DFT (PBEsol) gives a Ru-on-Si substitution in chalcopyrite MgSiP₂ (1 in 10) an energy of substitution of 1.57 eV.
MS0 gives a Bi-on-Al substitution in V₃Al (Pm3̄n) (1 in 8) (remark: doubtful: it includes the strain energy of another functional's geometry) an energy of substitution of 0.75 eV.
r²SCAN-L predicts that a Cd-on-Ag substitution in Ca₃Ag₂Al₇ (R3̄m) (1 in 8) (remark: doubtful: it includes the strain energy of another functional's geometry) has an energy of substitution of 0.38 eV.
HSE06 hybrid DFT predicts that Nb substituting for Zr in Hf2ZrIrAu2Al3 (Amm2) (1 in 4) has an energy of substitution of 1.23 eV.